{"compound": "magnesium(0001) [P6_3/mmc] on a lanthanum oxide (0001) [P-3m1] substrate", "method": "r²SCAN+rVV10", "smallest cross-interface atomic separation [Å]": 2.05, "interfacial dipole [eV]": 1.40}